First-principles data

Al (aluminium) (Fm3̄m), kink in a ledge lying along [011] on the (100) surface plane, from the unreconstructed (11 2̄ 1) vicinal surface, kink spacing 8.5 Å, terrace width 10.4 Å by LDA on rescaled PBEsol geometries (remark: the same calculation in r2SCAN+rVV10 missed its lab check; not converged with the slab's thickness or the k-mesh) → kink formation energy 122 meV, mean distance between thermal kinks (estimated at 25 °C for independent kinks) 17 nm, mean distance between thermal kinks (estimated at 200 °C for independent kinks) 3.1 nm, mean distance between thermal kinks (estimated at 400 °C for independent kinks) 1.4 nm
Mo (molybdenum) (Im3̄m), kink in a ledge lying along [1̄11] on the (211) surface plane, unreconstructed surfaces (15 5 8) (terraces 10.6 Å) and (15 7 10) (terraces 11.6 Å), kinks 8.1 Å apart on each, mean over the two kink types by LDA on rescaled PBEsol geometries (remark: the same calculation in r2SCAN+rVV10 missed its lab check; not converged with the slab's thickness or the k-mesh) → kink formation energy 283 meV, mean distance between thermal kinks (estimated at 25 °C for independent kinks) 8100 nm, mean distance between thermal kinks (estimated at 200 °C for independent kinks) 140 nm, mean distance between thermal kinks (estimated at 400 °C for independent kinks) 18 nm
NiAl (nickel monoaluminide) (Pm3̄m), kink in a ledge lying along [11̄1] on the (110) surface plane, unreconstructed, from vicinal (6 5 2̄) and (10 7 2̄) slabs (kink spacings 8.3 and 11.6 Å, terrace widths 7.7 and 8.5 Å), averaged over the four kink types by LDA on rescaled PBEsol geometries (remark: the same calculation in r2SCAN+rVV10 missed its lab check; not converged with the slab's thickness or the k-mesh; negative in at least one functional, perhaps from numerical error or the kinks' interaction) → kink formation energy 306 meV
Ta (elemental tantalum) (Im3̄m), kink in a ledge lying along [001] on the (110) surface plane, from the unreconstructed (10 5 1̄) vicinal surface, kink spacing 8.2 Å, terrace width 7.0 Å by PBEsol (remark: the same calculation in r2SCAN+rVV10 missed its lab check) → kink formation energy 274 meV, mean distance between thermal kinks (estimated at 25 °C for independent kinks) 7100 nm, mean distance between thermal kinks (estimated at 200 °C for independent kinks) 140 nm, mean distance between thermal kinks (estimated at 400 °C for independent kinks) 19 nm